First-principles data

* Sc₂ZrPd [#123]: r²SCAN mean atomic volume 21 Å^3/atom
* ordered In₀.₈Ga₀.₂As [#82]: GGA-PBEsol mean atomic volume 27 Å^3/atom
* Bi₂TeI [#166]: rev-vdW-DF2 mean atomic volume 38 Å^3/atom
* Ba₃RhC₃N₃ [#176]: CHGNet 0.3.0 (machine-learned potential) mean atomic volume 21 Å^3/atom